Formula  Symmetry  System  Method  Substitution energy E_sub [eV]
tetragonal AuSi3Sr  I4mm, tetragonal  silver substituting for gold, site fraction 1/5  PET-MAD-S 1.6 (machine-learned potential)  0.9